DFT results

At the r²SCAN level, Nb impurity at the (101̄2) symmetric tilt boundary with [12̄10] tilt axis in hexagonal close-packed Ru (most stable site, one solute atom per 0.69 nm²) shows a shortest Nb-Ru distance from the solute of 2.60 Å, a Bader charge of the Nb solute of 1.32 e and a Voronoi volume of the Nb solute of 15.2 Å³.